## BCaPd₃ (space group P4mm)
DFT-r2SCAN results
density: 7.897 g/cm³
mean distance to the nearest neighbour: 2.267 Å
lattice constant a: 4.027 Å
lattice constant c: 4.800 Å
mean distance from the Pd site to its first shell of neighbours: 2.141 Å

## Sc2O2IBr (space group C2/m)
r2SCAN+D3(BJ) results
density: 4.299 g/cm³
mean distance to the nearest neighbour: 2.366 Å
lattice constant a: 18.99 Å
lattice constant b: 3.792 Å
lattice constant c: 7.115 Å
β of the conventional cell: 97.52 °